crystal, symmetry, case, method, remark, density of states within about 0.4 eV of the Fermi level [states/eV per atom]
A15 Nb3Ge, -, "Y-for-Nb substitution (YNb), 1/24 substitution", r²SCAN+SOC, "doubtful: the average over energy may be far from the value at the Fermi level itself, and can even change the other way", 0.979
Hf3Ta2Ge3, P63/mcm, -, vdW-DF3-opt2, -, 0.566
Ag2Pd7Ca3, "C2/m, #12", "neutral vacant Ca site (VCa) (16-fold site), calculated in a cell of 36 atoms", r²SCAN, -, 0.449
Al5Ni2Pt2Ru, "P4mm, #99", -, PBEsol, -, 0.393